DFT results

compound  system  functional  remark  magnitude of the largest atomic moment opposing the main one, in its PAW sphere [Bohr magnetons]  maximum atomic magnetic moment, absolute value integrated over the PAW sphere [Bohr magnetons]
one H2S molecule on free-standing graphene with a six-atom pore (one ring)  noncovalently adsorbed  HSE06-D3(BJ) on r2SCAN+rVV10 geometries  the molecule can also react with the sheet  0.58  0.58